Computed values

radium barium oxide RaBaO2 (P-3m1); HSE; computed Eg 3.1 eV